Simulation summary

Task: estimate the HSE06 with r²SCAN's spin-orbit shift result for the MoSTe/WS₂ vdW heterojunction.
Answer: calculated band gap Eg of the bottom layer 2.044 eV and calculated band gap Eg of the top layer 1.490 eV

Task: estimate the r²SCAN+rVV10 result for trigonal PtSe₂(0001)/rhombohedral LaAlO₃(0001).
Answer: minimum distance across the interface d_min 2.99 Å and interface dipole barrier 0.20 eV

Task: estimate the r²SCAN+rVV10 result for tetragonal CoPt(100)/tetragonal ZrSiS(001).
Answer: ideal work of separation (W_sep) 2.01 J m-2, minimum distance across the interface d_min 2.29 Å and contact potential difference 0.02 eV

Q: What does r²SCAN+rVV10 give for antiferroelectric PbZrO₃(001) (distorted by relaxation)/cubic TiC(100) (remark: it rests on a soft mode; this method missed its lab check)?
A: The out-of-plane static dielectric constant of the film is 90.5.

Q: What does r²SCAN+rVV10 with HSE06 band edges give for apatite Ca₅P₃O₁₂F(0001) contacted by hexagonal Zr(0001) (remark: this method failed a lab check: a barrier's change between two metals on one substrate)?
A: The electron barrier height is 2.87 eV and the hole barrier height is 4.67 eV.

Q: What does DFT-r2SCAN give for amorphous SiO2/largely crystalline HfO2 with an oxide layer of 50% La and 50% Sc (remark: a learned potential made the glass)?
A: The Vth shift is -0.437 V, the added thickness is 2.522 Å and the E_form per cation w.r.t. crystalline oxide is -0.133 eV.

Task: estimate the DFT-r2SCAN result for Te in place of As or P at the interface of In0.5Ga0.5As on InP(001) (0.72×10¹⁴ per cm²).
Answer: interface segregation energy with respect to a bulk-like site in InP -0.06 eV and interface segregation energy with respect to a bulk-like site in In₀.₅Ga₀.₅As 0.08 eV

Q: What does r²SCAN+rVV10 give for Cu3Au-type VIr₃(100)/tetragonal CaO₂(001) (remark: this method failed a lab check: work of separation)?
A: The ideal work of separation (W_sep) is 6.25 J m-2.

Task: estimate the DFT-r2SCAN result for ScCu in contact with SiGe(001).
Answer: interface energy per unit area -0.75 J m-2

Q: What does DFT-r2SCAN give for TiSi₂ in contact with β-Ga₂O₃(010)?
A: The interface energy per unit area is 0.78 J m-2.

Q: What does DFT-r2SCAN give for Ti₃Rh deposited on amorphous ZrO₂ (remark: a learned potential made the glass)?
A: The vacuum work function of the electrode cleaved from the insulator is 3.612 eV and the W_sep (unrelaxed) is 4.161 J m-2.

Q: What does DFT-r2SCAN give for crystalline Hf3NbC4 on amorphous ZrO2 (remark: a learned potential made the glass)?
A: The vacuum work function of the electrode cleaved from the insulator is 3.379 eV and the W_sep (unrelaxed) is 2.238 J m-2.

Task: estimate the r²SCAN+rVV10 with HSE06 band edges result for Ni(111) on SiO2(001) (α-cristobalite structure).
Answer: electron barrier height 3.40 eV
Experiment gives Ni on SiO2 (amorphous) a Schottky barrier for electrons of 3.6 eV (film, relative to Al barrier taken as 3.2 eV, MOS C-V flatband voltage).

Task: estimate the DFT-r2SCAN result for ErAs in contact with AlN(10-10).
Answer: interface energy per unit area 2.30 J m-2

Q: What does r²SCAN+rVV10 give for B2 LiTl(100)/monoclinic HfO₂(10-1) (remark: this method failed a lab check: work of separation)?
A: The ideal work of separation (W_sep) is 1.36 J m-2.

Q: What does DFT-r2SCAN give for Si(001)/NiSi₂(001) heterointerface with Bi atoms occupying Si sites (1.69×10¹⁴/cm²) (remark: an idealized interface; this method failed its lab check)?
A: The ΔE vs. main interface site (Si site, Si interior) is 0.14 eV, the energy at the substitutional site in the seventh Si atomic layer relative to the main interface site is 0.10 eV, the energy at the substitutional site in the third Si atomic layer relative to the main interface site is 0.00 eV, the dopant energy on the Si lattice site in the second Si atomic layer from the interface, relative to the primary interface site is 0.19 eV, the relative energy E_rel on a lattice site in the 1st atomic plane of Si (main interface site taken as zero) is 0.53 eV and the energy difference ΔE (Si site in the 2nd NiSi₂ atomic plane minus main interfacial site) is 0.31 eV.